tantalum molybdenum sulfide TaMo₃S₈ [No. 187], +1.5% biaxial strain in the (0001) plane by GFN1-xTB (tight binding) (remark: doubtful: it relaxed to a cell whose proportions differ from the given one's by over 8%) → average volume per atom 18 A^3/atom